A gain peak (mostly the C-H stretch of CH2 bonded to C and N) in the infrared difference spectrum (after less before, reacting groups only, field normal to the surface, 20 cm-1 line width) of the step O-H* + SiMe3(NEt2) → O-SiMe2(NEt2)* + CH4 on hydroxylated (101) face of α-cristobalite SiO<sub>2</sub> with 4.9 OH nm⁻² present as single silanols (1.6 nm² per periodic cell) was studied in r2SCAN+rVV10 (remark: not checked against measurements; the product may have lower forms), where its per-cell gain in infrared absorption intensity, given as that of one equally tall line equals 7.5 km/mol.

Within r2SCAN+rVV10, a gain peak (mostly the symmetric B-H stretch of BH2 bonded to two Ge) in the infrared difference spectrum (after less before, reacting groups only, field normal to the surface, 20 cm-1 line width) of the step BH3(g) → BH2* + H* (at the two atoms of one dimer (bare Ge and bare Ge)) on bare Si(001)-2×1 (2.4 nm² per periodic cell) (remark: not checked against measurements; the product may have lower forms) is found to have a per-cell gain in infrared absorption intensity, given as that of one equally tall line of 17 km/mol.